DFT results

Calculations on the (110) surface of V5WRu4 (P4/mmm) (8.5 Å film) with PBEsol yield a workfunction of 4.8 eV.

With PBEsol, we obtain for a (100)-oriented surface of C₄Ta₂TiW (#119) (film thickness 6.6 Å) a workfunction of 3.7 eV.

With r2SCAN, we obtain for the (110) surface of Hf3TaRh2 (P4/mmm) (4.6 Å film) a workfunction of 4.0 eV.

Calculations on a (101̄1)-oriented surface of Al₂Au₃ (#166) (film thickness 10.5 Å) with LDA yield a workfunction of 4.6 eV.

With r2SCAN, we obtain for a (110)-oriented surface of Ni₅Ti₃ (#123) (film thickness 6.5 Å) a workfunction of 4.3 eV.

Calculations on the (100) surface of Sr2Mn3As2O2 (I4/mmm) (5.8 Å film) with r2SCAN (remark: doubtful) yield a workfunction of 3.2 eV.

Calculations on a (100)-oriented surface of Au (#12) (film thickness 8.9 Å) with HISS+SOC yield a workfunction of 5.2 eV. In the lab, Au (fcc, Fm-3m) shows a work function of 5.22 eV (single crystal, (100) face).

Calculations on a (112̄0)-oriented surface of GaRhZn₂ (#194) (film thickness 10.4 Å) with r2SCAN yield a workfunction of 4.6 eV.